Ti4CoAl7 (space group Pmmm, #47) by GGA-PBE (remark: not the ground state) → density of electronic states g(E) within roughly 0.4 eV on either side of the Fermi level 0.667 states/eV per atom, spin polarization around the Fermi energy -9.68 %, highest spin moment of any atom 1.021 Bohr magnetons
FeNi2 (space group Cmcm) by GGA-PBEsol → density of electronic states g(E) within roughly 0.4 eV on either side of the Fermi level 0.932 states/eV per atom, spin polarization around the Fermi energy -56.57 %, highest spin moment of any atom 2.752 Bohr magnetons
TaW5N6 (space group C2/m, #12) by GGA-PBE → density of electronic states g(E) within roughly 0.4 eV on either side of the Fermi level 0.378 states/eV per atom
Nb3AsP2 (space group Cm, #8), Cm-type order, 42% pairs of dissimilar atoms by GGA-PBEsol → density of electronic states g(E) within roughly 0.4 eV on either side of the Fermi level 0.288 states/eV per atom
NbW3S8 (space group Cm) by DFT-LDA → density of electronic states g(E) within roughly 0.4 eV on either side of the Fermi level 0.310 states/eV per atom
V2CrTa3C6 (space group C2/m, #12), (100) biaxial strain, ε = +0.8% by GGA-PBEsol → density of electronic states g(E) within roughly 0.4 eV on either side of the Fermi level 0.472 states/eV per atom, spin polarization around the Fermi energy 11.25 %, highest spin moment of any atom 1.467 Bohr magnetons, ΔE vs. the undeformed cell 2.589 meV/atom, half-trace of the in-plane stress tensor (compression negative) 5.255 GPa
L12 ScPt3 (space group Pm-3m, #221) by GGA-PBEsol → density of electronic states g(E) within roughly 0.4 eV on either side of the Fermi level 0.607 states/eV per atom
Cd3Sn2ZnO6 (space group P4mm) by DFT-LDA → density of electronic states g(E) within roughly 0.4 eV on either side of the Fermi level 0.078 states/eV per atom
Hf2Zr3NbN6 (space group P3m1, #156), [1-100]–[0001] shear strain: +2.4% by revPBE → density of electronic states g(E) within roughly 0.4 eV on either side of the Fermi level 0.281 states/eV per atom
V5MoN6 (space group P-6m2, #187), at the lattice parameters of Nb5MoN6 by GGA-PBE → density of electronic states g(E) within roughly 0.4 eV on either side of the Fermi level 0.374 states/eV per atom
Ta6VC7 (space group Immm, #71) by r2SCAN+rVV10 → density of electronic states g(E) within roughly 0.4 eV on either side of the Fermi level 0.363 states/eV per atom
Re2MoO9 (space group I4/mmm), I4/mmm order with 67% unlike pairs by DFT-LDA → density of electronic states g(E) within roughly 0.4 eV on either side of the Fermi level 0.178 states/eV per atom, energy relative to the P4/mmm ordering -11.41 meV/atom
NbMoCSi (space group P3m1, #156), P3m1-type order, 14% pairs of dissimilar atoms by AM05 → density of electronic states g(E) within roughly 0.4 eV on either side of the Fermi level 0.611 states/eV per atom
ordered Ti1.5Hf1.5C2Si (space group P3m1, #156) by AM05 → density of electronic states g(E) within roughly 0.4 eV on either side of the Fermi level 0.279 states/eV per atom
TiTaNb5N7 (space group I4mm, #107), P = 4 GPa by GGA-PBE → density of electronic states g(E) within roughly 0.4 eV on either side of the Fermi level 0.444 states/eV per atom
Ta6O13 (space group C2/m, #12), (001) biaxial strain, ε = +0.8% by GGA-PBE → density of electronic states g(E) within roughly 0.4 eV on either side of the Fermi level 0.286 states/eV per atom, ΔE vs. the undeformed cell 2.021 meV/atom, half-trace of the in-plane stress tensor (compression negative) 3.136 GPa
Sn3Ge8C (space group Pm) by PBE+D3(BJ) → density of electronic states g(E) within roughly 0.4 eV on either side of the Fermi level 0.141 states/eV per atom
Zr3O (space group R32), +2.25% shear strain between [0001] and [1-100] by GGA-PBE → density of electronic states g(E) within roughly 0.4 eV on either side of the Fermi level 0.655 states/eV per atom, ΔE vs. the undeformed cell 2.111 meV/atom, shearing stress 1.653 GPa
CsMoF3 (space group Pm-3m, #221), at the lattice parameters of CsMnF3 by SCAN (remark: doubtful) → density of electronic states g(E) within roughly 0.4 eV on either side of the Fermi level 0.756 states/eV per atom
spinel CoNi2S4 (space group Fd-3m, #227), (001) biaxial strain, ε = +1.2% by GGA-PBE → density of electronic states g(E) within roughly 0.4 eV on either side of the Fermi level 0.530 states/eV per atom
W3NbS4Se4 (space group P3m1, #156) by PBE+D3(BJ) (remark: doubtful) → density of electronic states g(E) within roughly 0.4 eV on either side of the Fermi level 0.210 states/eV per atom
cementite-type tricobalt carbide, ε_[100] = -3.6%, uniaxial by GGA-PBEsol → density of electronic states g(E) within roughly 0.4 eV on either side of the Fermi level 1.098 states/eV per atom, spin polarization around the Fermi energy -47.49 %, highest spin moment of any atom 0.987 Bohr magnetons, σ_uniaxial (tensile > 0) -12.88 GPa
Nb4AlC3 (space group P63/mmc, #194), (11-20) biaxial strain, ε = -2.25% by GGA-PBE → density of electronic states g(E) within roughly 0.4 eV on either side of the Fermi level 0.292 states/eV per atom, ΔE vs. the undeformed cell 19.00 meV/atom, half-trace of the in-plane stress tensor (compression negative) -10.49 GPa
HfNbW2O8 (space group C2/m, #12) by LDA (VWN) → density of electronic states g(E) within roughly 0.4 eV on either side of the Fermi level 0.535 states/eV per atom